Calculated properties

In2RhHf6 (P-62m, No. 189) | r2SCAN | formation enthalpy: -0.37 eV atom⁻¹
hexagonal CrSi2, -2% uniaxial strain along [11-20] | r2SCAN | calculated band gap: 0.59 eV; vs observed: unstrained CrSi2 (C40 hexagonal, P6222): band gap 0.35 eV (indirect)
CuLi2PS4 (I-42m, No. 121) | PBEsol | onset of the high-absorption region (α ≥ 10/μm): 2.129 eV | R(589 nm): 29.89 % | refractive index at a wavelength of 589 nm: 3.358 | absorption index k at 589 nm: 0.406 | refractive index at a wavelength of 193 nm: 2.163 | absorption index k at 193 nm: 1.345
Ru2RhAgAl6 (Amm2) | HISS | calculated band gap: 0.00 eV
Gd4Rb3CsS8 (R-3m, No. 166) | r2SCAN | directionally averaged hole effective mass (harmonic mean): 0.549 m₀ | Hill-averaged shear modulus GH: 27.00 GPa | VRH-averaged elastic modulus E: 67.34 GPa | elastic modulus C11: 86.25 GPa | elastic modulus C12: 24.03 GPa | elastic modulus C13: 24.83 GPa
Pd2Nb (Immm, No. 71), +2.4% biaxial strain in the (001) plane, other dimensions held | rMS-RPBEl | average DOS within approximately ±0.2 eV of the Fermi level: 0.659 states/eV per atom | Fermi velocity averaged over the Fermi surface: 5.123 10⁵ m/s
Mo3Cr4 (C2/m, No. 12) | AM05 | average DOS within approximately ±0.2 eV of the Fermi level: 0.766 states/eV per atom
InBi4Se7 (P-3m1), -1% biaxial strain in the (0001) plane | rVV10 | cell volume per atom: 29.2 A^3/atom
C4H12Ag2N4O8Pt (P21/c, No. 14) | rVV10 (remark: doubtful) | directionally averaged hole effective mass (harmonic mean): 1.012 m₀
C26H18Se2 (P-1, No. 2), at 4 GPa | DD-PBE0 | calculated band gap: 3.08 eV
Ni8Ag (I4/mmm) | mBEEF (remark: doubtful: the run may have ended in a false, metastable or unconverged electronic or spin state) | average DOS within approximately ±0.2 eV of the Fermi level: 0.741 states/eV per atom | spin polarization near the Fermi level: -61.71 % | largest atomic spin magnetic moment: 0.822 μ_B
RuCl2F6 (R-3) | OFR2 | net magnetization: 0.22 μB per atom
AgLi2AsI6 (R-3, No. 148) | HSE06 | cell volume per atom: 32.1 A^3/atom
InSiO3 (P-31m, No. 162), -3% uniaxial strain along [1-100] | LDA | directionally averaged hole effective mass (harmonic mean): 0.994 m₀
Fe5V (Cmmm, No. 65) | PET-OMat-S (machine-learned potential) | formation enthalpy: -0.08 eV atom⁻¹
SrAg2Sn3 (P6/mmm) | r2SCAN | average DOS within approximately ±0.2 eV of the Fermi level: 0.326 states/eV per atom